At the HSE06 level, the vacancy-silicon pair (V_N–Si_B) in BN (F-43m) (charge +1, spin 1/2, about Cs symmetry, nucleus: B with 4 N at 1.55 to 1.56 Å, 2.47 Å from the atom with the most spin, mean of 2 alike) shows a ¹¹B nuclear quadrupole coupling eQV_zz/h of -0.15 MHz, an integrated spin magnetization in the atom's Voronoi volume of 0.014 electrons, an atomic s spin population ρ_s (PAW sphere) of 0.002 electrons and an atomic p spin population ρ_p (PAW sphere) of 0.009 electrons.